DFT results

Crystal  System  Theory  Remark  Harmonic O-H stretch wavenumber [cm-1]  O-H bond length [Å]  Bader charge of H [e]
interstitial H in amorphous InGaZnO4 (cooled at 3 K/ps)  charge +1, as a hydroxyl whose O is bonded to Zn at 1.93 Å, In at 2.11 Å, with the next O 1.69 Å from H  r2SCAN  a learned potential made the glass; this method's wavenumbers just missed their lab check  3196  0.990  0.63